Simulation summary

H-terminated Si(111) (initially one H per surface Si) with 0.9 H atoms per nm² replaced by I, recoil ejection of I from the surface, momentum imparted along the outward normal to the topmost atom, I, held to the surface by 1 I-Si bond, 1.15 nm² surface cell at 0 K by r²SCAN+rVV10 on r²SCAN geometries (remark: the same calculation in r2SCAN missed its lab check on differences between elements' cohesive energies) → energy required to fully detach neutral I without re-optimisation of any atomic positions 3.27 eV
HCl-dosed clean amorphous HfO2, 0.8 HCl/nm², recoil ejection of HfCl from the surface, entire HfCl fragment knocked perpendicularly away from the surface, initially held by 5 Hf–O bonds with its Hf atom 2.21 Å lower than the highest atom, lateral cell area 1.19 nm², 0 K by r²SCAN (remark: not checked against measurements; a learned potential made the glass) → energy to remove a neutral HfCl fragment to infinity without any relaxation 19.60 eV